Calculated properties

Task: estimate the HSE06 result for SrAuSi3 (space group I4mm) (remark: doubtful: it includes the strain energy of another functional's geometry).
Answer: ΔH$_f$ -0.34 eV per atom

Q: What does LDA give for NaZrO$_3$ (space group C2/m)?
A: The ΔH$_f$ is -2.88 eV per atom.

Q: What does RPA@PBEsol give for MnRh$_2$Ga (space group Fm$\bar{3}$m) (remark: doubtful: it includes the strain energy of another functional's geometry)?
A: The ΔH$_f$ is -0.62 eV per atom.

Task: estimate the r²SCAN result for indium antimonate (InSbO$_4$) (space group F$\bar{4}$3m).
Answer: ΔH$_f$ -1.23 eV per atom